DFT results

With DFT (r2SCAN), we obtain for BaHf(AsO4)2 (P-3) an electric field gradient Vzz at Ba of 2.04 ×10²¹ V/m², a ηQ(Ba) of 0.00, an absolute value of the nuclear quadrupole coupling constant of barium of 11.7 MHz, a highest zero-field quadrupole resonance frequency of the Ba nuclei of 5.83 MHz, an electric field gradient Vzz at Hf of -12.3 ×10²¹ V/m² and a ηQ(Hf) of 0.00.